transition-state theory on r²SCAN+rVV10 run on clean TiN (100) facet, MoO2Cl2 adsorbed on a full inhibitor layer of acetylacetone (enol) (bound by Hacac → C5H7O2* + ½ H2; 3.4 per nm²), less one molecule per cell,, 1.78 nm² supercell (remark: not checked against measurements; it binds more strongly between the inhibitors; the adsorbed precursor is ionized, so this holds only at about one per cell; with estimated vibrations) finished: Arrhenius activation energy of molecular desorption (400 °C) = 0.99 eV, log10 of the prefactor of molecular desorption in s⁻¹ (400 °C) = 16.4, log10 of the rate constant of molecular desorption in s⁻¹ (250 °C) = 6.8, log10 of the rate constant of molecular desorption in s⁻¹ (400 °C) = 9.0, log10 of the rate constant of molecular desorption in s⁻¹ (550 °C) = 10.3
transition-state theory on rev-vdW-DF2//r²SCAN+rVV10 run on bare Cu(111), HfCl4 adsorbed on a full inhibitor layer of benzotriazole (bound by benzotriazole → C6H4N3* + ½ H2; 4.7 per nm²), less one molecule per cell,, 1.48 nm² cell (remark: not checked against measurements; the inhibitors move aside, over an unknown barrier; with estimated vibrations) finished: Arrhenius activation energy of molecular desorption (250 °C) = 1.01 eV, log10 of the rate constant of molecular desorption in s⁻¹ (150 °C) = 4.8, log10 of the rate constant of molecular desorption in s⁻¹ (250 °C) = 7.1, log10 of the rate constant of molecular desorption in s⁻¹ (350 °C) = 8.7
transition-state theory on rev-vdW-DF2//r²SCAN+rVV10 run on dried amorphous SiO2, with strained, exposed Si and 1.4 free OH per nm², MoCl5 adsorbed, 1.45 nm² cell (remark: not checked against measurements; one patch of a glass that a learned potential made; the slab has a lower form) finished: Arrhenius activation energy of molecular desorption (250 °C) = 0.66 eV, log10 of the rate constant of molecular desorption in s⁻¹ (150 °C) = 10.3, log10 of the rate constant of molecular desorption in s⁻¹ (250 °C) = 11.8, log10 of the rate constant of molecular desorption in s⁻¹ (350 °C) = 12.8
transition-state theory on optB88-vdW//r²SCAN+rVV10 run on clean Ru(0001), RuO4 adsorbed on a full inhibitor layer of pyridine (bound by pyridine → pyridine*; 2.5 per nm²), less one molecule per cell,, 1.57 nm² supercell (remark: not checked against measurements; with estimated vibrations) finished: Arrhenius activation energy of molecular desorption (250 °C) = 4.21 eV, log10 of the rate constant of molecular desorption in s⁻¹ (150 °C) = -32.4, log10 of the rate constant of molecular desorption in s⁻¹ (250 °C) = -22.8, log10 of the rate constant of molecular desorption in s⁻¹ (350 °C) = -16.3
transition-state theory on r²SCAN+rVV10 run on amorphous Al2O3 surface with an OH density of 7.2 nm⁻², (tert-butyl)phosphine adsorbed, 1.11 nm² supercell (remark: not checked against measurements; one patch of a glass that a learned potential made; the slab has a lower form) finished: Arrhenius activation energy of molecular desorption (250 °C) = 0.81 eV, log10 of the prefactor of molecular desorption in s⁻¹ (250 °C) = 17.1, log10 of the rate constant of molecular desorption in s⁻¹ (150 °C) = 7.4, log10 of the rate constant of molecular desorption in s⁻¹ (250 °C) = 9.3, log10 of the rate constant of molecular desorption in s⁻¹ (350 °C) = 10.6, log10 of the rate constant of molecular desorption in s⁻¹ (450 °C) = 11.4
transition-state theory on optB88-vdW//r²SCAN+rVV10 run on amorphous Si3N4 with surface densities of 4.3 NH2 and 4.3 NH per nm², tetrakis(dimethylamido)titanium adsorbed on a full inhibitor layer of acetylacetone (enol) (bound by Hacac + NH2* → C5H7O2* + NH3; 3.4 per nm²), 1.16 nm² supercell (remark: not checked against measurements; one patch of a glass that a learned potential made; the slab has a lower form; with estimated vibrations) finished: Arrhenius activation energy of molecular desorption (250 °C) = 0.86 eV, log10 of the rate constant of molecular desorption in s⁻¹ (150 °C) = 8.5, log10 of the rate constant of molecular desorption in s⁻¹ (250 °C) = 10.5, log10 of the rate constant of molecular desorption in s⁻¹ (350 °C) = 11.8
transition-state theory on optB88-vdW//r²SCAN+rVV10 run on clean W(110), (cyclopentadienyl)tris(dimethylamido)hafnium adsorbed on a full inhibitor layer of 2,2,6,6-tetramethyl-3,5-heptanedione (enol) (bound by Hthd → C11H19O2* + ½ H2; 1.3 per nm²), 1.48 nm² supercell (remark: not checked against measurements; with estimated vibrations) finished: Arrhenius activation energy of molecular desorption (250 °C) = 0.82 eV, log10 of the rate constant of molecular desorption in s⁻¹ (150 °C) = 9.4, log10 of the rate constant of molecular desorption in s⁻¹ (250 °C) = 11.3, log10 of the rate constant of molecular desorption in s⁻¹ (350 °C) = 12.5
transition-state theory on optB88-vdW//r²SCAN+rVV10 run on bare Mo(110), (diisopropylamino)silane adsorbed, 1.12 nm² cell (remark: not checked against measurements) finished: Arrhenius activation energy of molecular desorption (250 °C) = 2.78 eV, log10 of the rate constant of molecular desorption in s⁻¹ (150 °C) = -14.5, log10 of the rate constant of molecular desorption in s⁻¹ (250 °C) = -8.2, log10 of the rate constant of molecular desorption in s⁻¹ (350 °C) = -3.9, log10 of the rate constant of molecular desorption in s⁻¹ (450 °C) = -0.8
transition-state theory on r²SCAN+rVV10 run on clean Pt(111), MoF6 adsorbed, 1.07 nm² supercell (remark: a structure isn't fully relaxed; its electronic state is in doubt) finished: Arrhenius activation energy of molecular desorption (250 °C) = 0.54 eV, log10 of the prefactor of molecular desorption in s⁻¹ (250 °C) = 15.0, log10 of the rate constant of molecular desorption in s⁻¹ (150 °C) = 8.5, log10 of the rate constant of molecular desorption in s⁻¹ (250 °C) = 9.8, log10 of the rate constant of molecular desorption in s⁻¹ (350 °C) = 10.6, log10 of the rate constant of molecular desorption in s⁻¹ (450 °C) = 11.2
transition-state theory on optB88-vdW//r²SCAN+rVV10 run on amorphous HfO2 surface with an OH density of 6.7 nm⁻², tetrakis(tert-butoxo)hafnium adsorbed on a full inhibitor layer of acetic acid (bound by AcOH + OH* → C2H3O2* + H2O; 6.7 per nm²), 1.19 nm² supercell (remark: not checked against measurements; crowded by its periodic images; one patch of a glass that a learned potential made; with estimated vibrations) finished: Arrhenius activation energy of molecular desorption (250 °C) = 1.59 eV, log10 of the rate constant of molecular desorption in s⁻¹ (150 °C) = 6.2, log10 of the rate constant of molecular desorption in s⁻¹ (250 °C) = 9.9, log10 of the rate constant of molecular desorption in s⁻¹ (350 °C) = 12.3
transition-state theory on rev-vdW-DF2//r²SCAN+rVV10 run on Cu2O(100) surface bearing 5.6 bridging OH groups per nm², representing the native oxide of copper, HfI4 adsorbed, 1.43 nm² supercell (remark: not checked against measurements; includes a rearrangement of the surface) finished: Arrhenius activation energy of molecular desorption (250 °C) = 1.48 eV, log10 of the rate constant of molecular desorption in s⁻¹ (150 °C) = 0.2, log10 of the rate constant of molecular desorption in s⁻¹ (250 °C) = 3.6, log10 of the rate constant of molecular desorption in s⁻¹ (350 °C) = 5.9, log10 of the rate constant of molecular desorption in s⁻¹ (450 °C) = 7.5
transition-state theory on optB88-vdW//r²SCAN+rVV10 run on model native oxide of W: a-WO3, 4.1 OH nm⁻², (benzene)(1,3-cyclohexadiene)ruthenium adsorbed, 1.46 nm² supercell (remark: not checked against measurements; one patch of a glass that a learned potential made) finished: Arrhenius activation energy of molecular desorption (250 °C) = 1.01 eV, log10 of the rate constant of molecular desorption in s⁻¹ (150 °C) = 6.0, log10 of the rate constant of molecular desorption in s⁻¹ (250 °C) = 8.3, log10 of the rate constant of molecular desorption in s⁻¹ (350 °C) = 9.8, log10 of the rate constant of molecular desorption in s⁻¹ (450 °C) = 10.9
transition-state theory on HSE06-D3(BJ)//r²SCAN+rVV10 run on amorphous Ta2O5 surface with an OH density of 4.7 nm⁻², MoCl5 adsorbed on a full inhibitor layer of butylphosphonic acid (bound by BuPO3H2 + OH* → PC4H10O3* + H2O; 4.7 per nm²), less one molecule per cell,, 1.27 nm² supercell (remark: not checked against measurements; one patch of a glass that a learned potential made; the reference layer relaxed to a lower form; the slab has a lower form; with estimated vibrations) finished: Arrhenius activation energy of molecular desorption (400 °C) = 1.16 eV, log10 of the rate constant of molecular desorption in s⁻¹ (250 °C) = 5.7, log10 of the rate constant of molecular desorption in s⁻¹ (400 °C) = 8.2, log10 of the rate constant of molecular desorption in s⁻¹ (550 °C) = 9.8